crystal; symmetry; case; theory; bond length C-Ge (at the defect) [Å]; net spin moment [μB]
α-Al2O3; R-3c; C on O's site next to Ge on Al's site, charge 0, C1 symmetry; r2SCAN meta-GGA; 1.826; 1